Within PBEsol, BiTlS2 (space group R-3m) (remark: without LO-TO splitting) is found to have a top optical phonon of 236 cm-1.

HfSi5N8 (space group I-4) was studied in HSE06@PBE, where its calculated smallest direct gap equals 4.864 eV.